r2SCAN+U and HSE06 run on K2Co(H2P2O7)2·2H2O (P-1) finished: highest polar longitudinal frequency = 3452 cm-1
r2SCAN meta-GGA run on Nb3Rh (Pm-3n), evaluated at temperature T = 300 K finished: cubic forces at classical thermal displacements percent of harmonic = 10, four phonon percent of heat carrying phonons scattering = 7, tunnelling percent of conductivity = 1
r2SCAN meta-GGA run on BaGa2SiS6 (P1), evaluated at temperature T = 300 K finished: cubic forces at classical thermal displacements percent of harmonic = 17, four phonon percent of heat carrying phonons scattering = 11, tunnelling percent of conductivity = 10
r2SCAN meta-GGA run on MgCO3 (P321), at 600 K finished: lattice thermal conductivity (a) = 5.1 W/(m K), lattice thermal conductivity (b) = 5.1 W/(m K), lattice thermal conductivity (c) = 4.2 W/(m K)